{"compound": "Fe2Ni5Rh4", "space_group": "C2/m", "method": "r2SCAN meta-GGA", "plasma frequency [eV]": 4.00, "√⟨v_F²⟩ [×10⁵ m/s]": 3.03, "ρλ [×10⁻¹⁶ Ω m²]": 12.3, "smallest intraband plasma frequency [eV]": 3.74, "maximum plasma frequency [eV]": 4.15, "ρλ product along the best axis [×10⁻¹⁶ Ω m²]": 10.6}
{"compound": "Ni3Te2", "space_group": "Ibam", "method": "r2SCAN meta-GGA", "plasma frequency [eV]": 4.03, "√⟨v_F²⟩ [×10⁵ m/s]": 3.82, "ρλ [×10⁻¹⁶ Ω m²]": 12.5, "smallest intraband plasma frequency [eV]": 3.32, "maximum plasma frequency [eV]": 4.68, "ρλ product along the best axis [×10⁻¹⁶ Ω m²]": 9.38}
{"compound": "La2ScPd4Al3", "space_group": "P-4m2", "method": "r2SCAN meta-GGA", "plasma frequency [eV]": 3.52, "√⟨v_F²⟩ [×10⁵ m/s]": 3.86, "ρλ [×10⁻¹⁶ Ω m²]": 16.1, "smallest intraband plasma frequency [eV]": 2.05, "maximum plasma frequency [eV]": 4.06, "ρλ product along the best axis [×10⁻¹⁶ Ω m²]": 12.1}
{"compound": "Sr3Ir8B6", "space_group": "Fmmm", "method": "r2SCAN meta-GGA", "plasma frequency [eV]": 3.14, "√⟨v_F²⟩ [×10⁵ m/s]": 5.29, "ρλ [×10⁻¹⁶ Ω m²]": 27.9, "smallest intraband plasma frequency [eV]": 2.37, "maximum plasma frequency [eV]": 3.58, "ρλ product along the best axis [×10⁻¹⁶ Ω m²]": 22.6}
{"compound": "Ni2IrSb", "space_group": "P4/mmm", "method": "r2SCAN meta-GGA", "plasma frequency [eV]": 3.73, "√⟨v_F²⟩ [×10⁵ m/s]": 3.92, "ρλ [×10⁻¹⁶ Ω m²]": 14.4, "smallest intraband plasma frequency [eV]": 2.75, "maximum plasma frequency [eV]": 4.13, "ρλ product along the best axis [×10⁻¹⁶ Ω m²]": 12.2}
{"compound": "Ca5Sb4", "space_group": "Cmce", "method": "r2SCAN+rVV10", "plasma frequency [eV]": 0.29, "√⟨v_F²⟩ [×10⁵ m/s]": 1.67, "smallest intraband plasma frequency [eV]": 0.13, "maximum plasma frequency [eV]": 0.37, "ρλ product along the best axis [×10⁻¹⁶ Ω m²]": 733}
{"compound": "TiCu5Zn2", "space_group": "I4/mmm", "method": "r2SCAN meta-GGA", "plasma frequency [eV]": 4.32, "√⟨v_F²⟩ [×10⁵ m/s]": 5.46, "ρλ [×10⁻¹⁶ Ω m²]": 15.5, "smallest intraband plasma frequency [eV]": 2.51, "maximum plasma frequency [eV]": 4.99, "ρλ product along the best axis [×10⁻¹⁶ Ω m²]": 11.9}
{"compound": "Sr3Cu2Ge4", "space_group": "C2/m", "method": "r2SCAN meta-GGA", "plasma frequency [eV]": 3.27, "√⟨v_F²⟩ [×10⁵ m/s]": 4.85, "ρλ [×10⁻¹⁶ Ω m²]": 25.2, "smallest intraband plasma frequency [eV]": 1.78, "maximum plasma frequency [eV]": 3.80, "ρλ product along the best axis [×10⁻¹⁶ Ω m²]": 18.0}
{"compound": "SrMg2Ga6", "space_group": "Immm", "method": "r2SCAN meta-GGA", "plasma frequency [eV]": 4.22, "√⟨v_F²⟩ [×10⁵ m/s]": 7.36, "ρλ [×10⁻¹⁶ Ω m²]": 21.2, "smallest intraband plasma frequency [eV]": 3.11, "maximum plasma frequency [eV]": 5.08, "ρλ product along the best axis [×10⁻¹⁶ Ω m²]": 14.6}
{"compound": "Ba2AuSi2", "space_group": "C2/m", "method": "r2SCAN meta-GGA", "plasma frequency [eV]": 1.71, "√⟨v_F²⟩ [×10⁵ m/s]": 2.67, "ρλ [×10⁻¹⁶ Ω m²]": 48.8, "smallest intraband plasma frequency [eV]": 1.09, "maximum plasma frequency [eV]": 2.15, "ρλ product along the best axis [×10⁻¹⁶ Ω m²]": 31.5}
{"compound": "VCuZn3", "space_group": "C2/m", "method": "r2SCAN meta-GGA", "plasma frequency [eV]": 3.22, "√⟨v_F²⟩ [×10⁵ m/s]": 3.76, "ρλ [×10⁻¹⁶ Ω m²]": 20.5, "smallest intraband plasma frequency [eV]": 2.66, "maximum plasma frequency [eV]": 3.78, "ρλ product along the best axis [×10⁻¹⁶ Ω m²]": 15.8}
{"compound": "La3ZnGa3Ge2", "space_group": "P-62m", "method": "r2SCAN meta-GGA", "plasma frequency [eV]": 2.10, "√⟨v_F²⟩ [×10⁵ m/s]": 3.81, "ρλ [×10⁻¹⁶ Ω m²]": 46.3, "smallest intraband plasma frequency [eV]": 1.93, "maximum plasma frequency [eV]": 2.18, "ρλ product along the best axis [×10⁻¹⁶ Ω m²]": 43.5}
{"compound": "Ti2NiZn2", "space_group": "P4/nmm", "method": "r2SCAN meta-GGA", "plasma frequency [eV]": 3.86, "√⟨v_F²⟩ [×10⁵ m/s]": 3.88, "ρλ [×10⁻¹⁶ Ω m²]": 13.7, "smallest intraband plasma frequency [eV]": 1.52, "maximum plasma frequency [eV]": 4.61, "ρλ product along the best axis [×10⁻¹⁶ Ω m²]": 9.68}
{"compound": "Zr3Fe8Ga", "space_group": "R3m", "method": "r2SCAN meta-GGA", "plasma frequency [eV]": 2.56, "√⟨v_F²⟩ [×10⁵ m/s]": 2.63, "ρλ [×10⁻¹⁶ Ω m²]": 22.4, "smallest intraband plasma frequency [eV]": 2.47, "maximum plasma frequency [eV]": 2.60, "ρλ product along the best axis [×10⁻¹⁶ Ω m²]": 21.6}
{"compound": "Tl3AgMn2Cl9", "space_group": "P-3m1", "method": "r2SCAN+U+rVV10", "plasma frequency [eV]": 1.73, "√⟨v_F²⟩ [×10⁵ m/s]": 4.69, "ρλ [×10⁻¹⁶ Ω m²]": 80.7, "smallest intraband plasma frequency [eV]": 1.71, "maximum plasma frequency [eV]": 1.76, "ρλ product along the best axis [×10⁻¹⁶ Ω m²]": 75.0}
{"compound": "ScTi3Ga3", "space_group": "P63/m", "method": "r2SCAN meta-GGA", "plasma frequency [eV]": 1.82, "√⟨v_F²⟩ [×10⁵ m/s]": 2.22, "ρλ [×10⁻¹⁶ Ω m²]": 38.0, "smallest intraband plasma frequency [eV]": 1.29, "maximum plasma frequency [eV]": 2.57, "ρλ product along the best axis [×10⁻¹⁶ Ω m²]": 20.7}
{"compound": "VWCoIr", "space_group": "Pmmm", "method": "r2SCAN meta-GGA", "plasma frequency [eV]": 5.75, "√⟨v_F²⟩ [×10⁵ m/s]": 4.70, "ρλ [×10⁻¹⁶ Ω m²]": 7.74, "smallest intraband plasma frequency [eV]": 3.81, "maximum plasma frequency [eV]": 6.57, "ρλ product along the best axis [×10⁻¹⁶ Ω m²]": 5.75}
{"compound": "Ca2PdAu", "space_group": "P21/m", "method": "r2SCAN meta-GGA", "plasma frequency [eV]": 4.18, "√⟨v_F²⟩ [×10⁵ m/s]": 6.75, "ρλ [×10⁻¹⁶ Ω m²]": 20.5, "smallest intraband plasma frequency [eV]": 3.38, "maximum plasma frequency [eV]": 4.88, "ρλ product along the best axis [×10⁻¹⁶ Ω m²]": 15.7}
{"compound": "Zn5Ga2", "space_group": "I4/mmm", "method": "r2SCAN meta-GGA", "plasma frequency [eV]": 10.00, "√⟨v_F²⟩ [×10⁵ m/s]": 14.4, "ρλ [×10⁻¹⁶ Ω m²]": 7.41, "smallest intraband plasma frequency [eV]": 8.99, "maximum plasma frequency [eV]": 10.47, "ρλ product along the best axis [×10⁻¹⁶ Ω m²]": 6.92}
{"compound": "ScMgZn6", "space_group": "Amm2", "method": "r2SCAN meta-GGA", "plasma frequency [eV]": 5.36, "√⟨v_F²⟩ [×10⁵ m/s]": 6.77, "ρλ [×10⁻¹⁶ Ω m²]": 12.7, "smallest intraband plasma frequency [eV]": 4.96, "maximum plasma frequency [eV]": 5.78, "ρλ product along the best axis [×10⁻¹⁶ Ω m²]": 11.2}
{"compound": "Ba2Ni", "space_group": "C2/m", "method": "r2SCAN+rVV10", "plasma frequency [eV]": 1.43, "√⟨v_F²⟩ [×10⁵ m/s]": 2.07, "ρλ [×10⁻¹⁶ Ω m²]": 54.9, "smallest intraband plasma frequency [eV]": 1.15, "maximum plasma frequency [eV]": 1.63, "ρλ product along the best axis [×10⁻¹⁶ Ω m²]": 41.6}
{"compound": "Sc4Ni2IrCu", "space_group": "R-3m", "method": "r2SCAN meta-GGA", "plasma frequency [eV]": 4.76, "√⟨v_F²⟩ [×10⁵ m/s]": 5.09, "ρλ [×10⁻¹⁶ Ω m²]": 11.6, "smallest intraband plasma frequency [eV]": 4.72, "maximum plasma frequency [eV]": 4.78, "ρλ product along the best axis [×10⁻¹⁶ Ω m²]": 11.5}
{"compound": "La3Pd4Cu2", "space_group": "C2/m", "method": "r2SCAN meta-GGA", "plasma frequency [eV]": 3.37, "√⟨v_F²⟩ [×10⁵ m/s]": 5.05, "ρλ [×10⁻¹⁶ Ω m²]": 23.0, "smallest intraband plasma frequency [eV]": 2.82, "maximum plasma frequency [eV]": 3.63, "ρλ product along the best axis [×10⁻¹⁶ Ω m²]": 19.5}
{"compound": "Sc4Ru7Ge6", "space_group": "Im-3m", "method": "r2SCAN meta-GGA", "plasma frequency [eV]": 2.21, "√⟨v_F²⟩ [×10⁵ m/s]": 2.20, "ρλ [×10⁻¹⁶ Ω m²]": 24.6}